Calculated properties

bare (100) face of TiN, Mo(CO)6 adsorbed on a full inhibitor layer of methanesulfonic acid (bound by MeSO3H → CH3SO3* + ½ H2; 5.6 per nm²), less one molecule per cell,, 1.78 nm² cell | optB88-vdW//r2SCAN+rVV10 (remark: not checked against measurements) | energy change on adsorption of the intact molecule (negative if bound): -0.99 eV
dried amorphous SiO2, with strained, exposed Si and 1.4 free OH per nm², reaction Ru(tmm)(CO)3 → Ru(tmm)(CO)2* + CO (Ru(tmm)(CO)3 = tricarbonyl(trimethylenemethane)ruthenium) at a full inhibitor layer of (dimethylamino)trimethylsilane (bound by SiMe3(NMe2) → SiC3H9* + C2H6N*; 0.7 per nm²), 1.45 nm² cell | HSE06-D3(BJ)//r2SCAN+rVV10 (remark: not checked against measurements; one patch of a glass that a learned potential made; the slab has a lower form) | apparent activation energy relative to the separated reactants: 0.86 eV | transition-state energy relative to the adsorbed state: 1.65 eV | ΔE_TS, inhibited minus uninhibited surface, each at its best site: -0.29 eV | reaction energy to the adsorbed products, relative to the separated reactants: 0.59 eV | reaction energy from the separated reactants to the separated products: 0.76 eV